{"formula": "Mg2YSi2", "sg": "I4/mmm", "xc": "HSE06", "remark": "doubtful: it includes the strain energy of another functional's geometry", "formation energy [eV atom⁻¹]": -0.4}
{"formula": "Hg₃ZnSeSTe₂", "sg": "P3m1", "case": "superlattice with 2/2 periodicity", "xc": "MACE-MPA-0+D3(BJ) (machine-learned potential)", "formation energy [eV atom⁻¹]": -0.2}